crystal & space group & case & method & remark & result \\
\hline
amorphous mixed oxide of indium, gallium and zinc in the atomic proportions 5:1:3 & - & O atom (neighbours Ga at 1.88 Å (which has 5 O), Zn at 1.94 Å (5 O), Zn at 2.03 Å (4 O), In at 2.31 Å (6 O); 2.54 Å from the defect) at interstitial H (charge -1; as H on metal; nearest metals Zn at 1.7 Å, Zn at 1.9 Å, In at 2.3 Å, Ga at 2.4 Å and Zn at 3.1 Å) & r2SCAN & such values missed their lab check; a learned potential made the glass; usually not the lowest form at this charge & ¹⁷O quadrupolar coupling constant C_Q 1.64 MHz; ηQ 0.55 \\
bare NiAl(110) & - & ordered monolayer of the thiol C18H38S (R-SH → RS* + ½ H2, R = octadecyl), 3.46 molecules per nm², 2 per cell & r2SCAN+rVV10 on rev-vdW-DF2 geometries & not checked against measurements & reaction energy per molecule relative to the uncoated surface and gas-phase molecules (negative = favorable) -2.74 eV; work function of the bare surface 4.88 eV \\
gaseous MnCp(C2Me2)(CO)⁺ & - & doublet, cation of: (2-butyne)(carbonyl)(cyclopentadienyl)manganese & B2GP-PLYP-D3(BJ)//ωB97X-D3(BJ) & a ground state's spin is unsure; spin-contaminated & electronic energy of the sextet relative to the doublet 0.25 eV; ΔE_elec (quartet − doublet) 0.26 eV \\
the second intermediate in the aqueous cleavage of the Si-Si bond of Si(OH)F-Si on an edge of a ten-atom cage cut from silicon and capped with H, as on a (100) face (a cluster model of silicon) by acid hydrolysis with H3O⁺ & - & 3 further explicit waters, etchant at 1 mol/L, associative path; at this point: adduct & B3LYP-D4/C-PCM & - & r(Si–Si_leaving) 2.459 Å \\
single Hf adatom on the bare W termination of WC(0001) & - & - & rev-vdW-DF2 & the same calculation in r2SCAN+rVV10 missed its lab check on metal adatoms & adatom binding energy relative to the free atom (negative = bound) -5.519 eV \\
hydroxylated α-cristobalite SiO₂(101) (single silanols, 4.9 OH/nm²) & - & reaction O-InMe2* + tBuOH → O-InMe(OtBu)* + CH4 (co-reactant's ligand exchange; following O-H* + InMe3 → O-InMe2* + CH4; the grafted In is bonded to one O and one OH of the surface), in-plane supercell area of 1.63 nm² & RPBE//r2SCAN+rVV10 & r2SCAN+rVV10 missed its lab check on barriers & reaction barrier with respect to the adsorbed initial state 1.35 eV; transition-state energy relative to the separated reactants 1.12 eV; ΔE‡_rev (adsorbed products → TS) 1.70 eV \\
gas-phase formation of Ir(PH₂)F₅ and HF from IrF₆ and PH₃ by protonolysis & - & - & ωB97M-V//ωB97X-D3(BJ) & - & highest-TS Eckart tunneling factor at 100 °C (quartet path) 1; highest-TS Eckart tunneling factor at 200 °C (quartet path) 1; highest-TS Eckart tunneling factor at 300 °C (quartet path) 1; highest-TS Eckart tunneling factor at 400 °C (quartet path) 1 \\
Si self-diffusion along the Σ5 (310)[001] symmetric tilt grain boundary in diamond-cubic Si & - & charge state q = 0 & DD-PBE0 & not checked against measurements; not relaxed in its magnetic state; a lower path may exist & activation energy difference relative to bulk diffusion, along the easiest direction -1.08 eV \\
reactant-side complex along the gas-phase abstraction path from Nb(CH₃O)₅ + NH₂ to Nb(CH₃O)₄(HCHO) + NH₃ & - & doublet spin state & PBE0-D3(BJ)//ωB97X-D3(BJ) & not checked against measurements & ΔH_298 with respect to the isolated reactants -46.1 kJ/mol \\
hydroxylated wurtzite ZnO(0001) (5.6 bridging OH/nm²) & - & surface Zn atom (bonded to 4 O; 1.3 Å below the adsorbate-free surface's top heavy atom; one of 2 alike) beside reacted iPrOH (split into C3H7O (on Zn) and H (on O)), surface concentration Γ = 0.92 nm⁻² & HSE06 ΔSCF on r2SCAN+rVV10 geometries & the slab has an unscreened polarization field; the slab's own field lowers the top's lines by roughly 0.2 eV against the substrate's; its calibration, in a metal, may not carry over; other products may be lower & binding energy Eb of the zinc 2p3/2 level with respect to the vacuum level of the surface without adsorbates (calibrated to one measured line) 1024.79 eV \\
Ta₅N₆ & P6₃/mcm & Si substituting for N & optB86b-vdW on r2SCAN geometries & not checked against measurements & E_sol(Si) vs. bulk Si and N₂ 4.50 eV \\
a-In-Zn-O (cation ratio In:Zn = 2:1) & - & In atom (bonded to 5 O; 3.17 Å from the defect) at interstitial H (charge -1; as a hydroxyl; nearest metals Zn at 2.5 Å, In at 2.5 Å, Zn at 2.5 Å, In at 2.9 Å and Zn at 3.1 Å) & r2SCAN & such values missed their lab check, which had only other elements; a learned potential made the glass; it may ionize in a larger cell; metals trap two of the electrons, and in HSE06 such forms are almost never as stable as charge +1 & ¹¹⁵In nuclear quadrupole coupling constant (C_Q) 124 MHz; ηQ 0.67 \\